Calculated properties

PET-OMat-S (machine-learned potential) predicts that BaAg2PbSi (I4mm) has a cell volume per atom of 25.8 Å^3/atom. rev-vdW-DF2 gives nitrogen (No. 205) a cell volume per atom of 21.4 Å^3/atom.